LDA predicts that Hf2MoSe6 [C2/m] (remark: doubtful: it includes the strain energy of another functional's geometry) has a formation enthalpy of -0.96 eV/atom.

revTPSS predicts that tetragonal Au7Al [I4/mmm, no. 139] (remark: doubtful: it includes the strain energy of another functional's geometry) has a formation enthalpy of -0.12 eV/atom.

r²SCAN+rVV10 predicts that H-phase Ti2AlN has a formation enthalpy of -1.34 eV/atom.

SCAN gives triclinic AlSbSSe3 [P1, no. 1] (remark: doubtful: it includes the strain energy of another functional's geometry) a formation enthalpy of -0.45 eV/atom.